Simulation summary

r2SCAN+rVV10 run on polar orthorhombic (Pca21) Hf0.5Zr0.5O2 with V on 6.25% of the cation sites and N on 3.12% of the anion sites, stress-free, one quasi-random Hf15Zr15V2O62N2 cell (remark: not checked against measurements) finished: lattice constant a = 5.266 angstrom, lattice constant b = 5.020 angstrom, c-axis lattice constant = 5.055 angstrom
scalar-relativistic Hartree-Fock run on free pair of neutral antimony and mercury atoms, pair energy minus the sum of the isolated-atom energies, lowest state found (remark: not checked against measurements) finished: E_int at R = 2.6 Å = 0.838 eV, E_int at R = 2.8 Å = 0.516 eV, E_int at R = 3 Å = 0.354 eV
r²SCAN run on S on the Co site at the Σ11 (113)[11̄0] symmetric tilt grain boundary of fluorite-structured CoSi₂, GB solute coverage = 1.07 atoms nm⁻² (remark: not checked against measurements) finished: segregation energy relative to the equivalent site in bulk CoSi₂ (negative if bound), most stable site = -0.87 eV
r2SCAN on r2SCAN+rVV10 geometries run on bare Si(100) slab with p(2×2) dimer buckling, Si atom (in Cl3Si; bonded to 3 Cl, and to Si of the surface) of reacted SiCl4 (split into Cl3Si (on Si) and Cl (on Si)), at a coverage of 0.85/nm² (remark: other products may be lower) finished: initial-state Bader charge of Si (no core hole) = 1.82 e, Bader charge of Si with the core hole (hole charge included) = 1.31 e, gain in QTAIM electron population of the adsorbate due to the core hole (exaggerates the charge transfer) = 0.52
ωB97M-V//ωB97X-D3(BJ) run on gas-phase ion-pair formation e⁻ + Zr(MeCp) → Zr⁺ + MeCp⁻ + e⁻ (remark: not checked against measurements; a ground state's spin is unsure; an atom's spin-orbit lowering may be too small) finished: thermochemical onset at 0 K = 8.84 eV
r2SCAN with semicore states run on low-density amorphous InGaZnO₄ (5.24 g/cm³), O atom (bonded to 3 In and 1 Ga at 1.91 to 2.51 Å), no defects, quench #2 (remark: such values missed their lab check; a learned potential made the glass) finished: ¹⁷O quadrupole coupling constant (C_Q) = 3.33 MHz
RPBE run on hexagonal close-packed titanium, substitutional Cu (Cu_{Ti}) (remark: the same calculation in PBEsol missed its lab check) finished: lowest eigenvalue of the elastic dipole tensor (positive for lattice expansion) = -4.0 eV, P2, elastic dipole tensor eigenvalue with P1 ≤ P2 ≤ P3 (positive for expansion) = -4.0 eV, maximum eigenvalue of the elastic dipole tensor Pij (positive = expansive) = -3.5 eV
transition-state theory on RPBE//r2SCAN+rVV10 run on hydroxylated monoclinic HfO2(-111), with 2.3 terminal OH and 2.3 bridging OH per nm², reaction O-H* + HfBr4 → O-HfBr3* + HBr (first ligand exchange), 1.31 nm² cell (remark: r2SCAN+rVV10 missed its lab check on barriers; a lower path may exist; other bonds change too; the products lie above the transition state) finished: log10(k/s⁻¹) from the adsorbed state at 100 °C = 6.8, log10(k/s⁻¹) from the adsorbed state at 200 °C = 8.1, log10(k/s⁻¹) from the adsorbed state at 300 °C = 8.9
transition-state theory on HSE06-D3(BJ)//r2SCAN+rVV10 run on amorphous Al2O3 with 7.2 OH per nm², tetrakis(dimethylamido)hafnium adsorbed on a full inhibitor layer of bis(dimethylamino)dimethylsilane (bound by SiMe2(NMe2)2 + H* → SiC4H12N* + C2H7N; 1.8 per nm²), 1.11 nm² cell (remark: not checked against measurements; one patch of a glass that a learned potential made; the slab has a lower form; with estimated vibrations) finished: log10(k_des/s⁻¹) for molecular desorption at 150 °C = 12.3
r²SCAN run on Pt (platinum) [#225], substitutional Al on the Pt site at the maximum of the generalized stacking fault energy (GSFE) curve for 1/6[112̄] slip on the (111) plane (remark: not checked against measurements) finished: E_seg at the site nearest the fault plane, negative for binding = 0.037 eV, segregation energy at the lowest-energy site near the fault (negative = bound) = -0.035 eV, Δγ per 1% of sites (dilute random solution estimate) = -3.2 mJ/m²
PBE0-D3(BJ)//ωB97X-D3(BJ) run on the gas-phase dissociative ionization e⁻ + SiFClBr2 → SiClBr2⁺ + F + 2 e⁻ (remark: not checked against measurements) finished: thermochemical onset at 0 K = 13.95 eV
GGA-PBEsol run on η-AuSn₄ [#68], r2SCAN-relaxed structure, c < a < b finished: ⟨vF⟩ = 8.71 ×10⁵ m/s